{"compound": "triclinic Cu2HPS4", "space_group": "P1, #1", "method": "SG4", "remark": "doubtful", "hole conductivity effective mass (directional harmonic mean) [m₀]": 1.060}
{"compound": "monoclinic Ti3Cu2Al4(010) surface", "space_group": "C2/m, #12", "system": "6.4 Å thick film", "method": "HSE06", "vacuum work function [eV]": 4.5}
{"compound": "rhombohedral K2MnGeF6(10-10) surface", "space_group": "R-3, #148", "system": "5.2 Å thick film", "method": "HSE12", "calculated E_gap [eV]": 4.3}
{"compound": "cubic LaHg2Zn", "space_group": "Fm-3m, #225", "system": "Sn(Zn) defect, 1 out of 8", "method": "r²SCAN", "cell length a [angstrom]": 7.304, "average of the 8 shortest interatomic distances from the doping site [angstrom]": 3.248, "change in average atomic volume [%]": 1.186}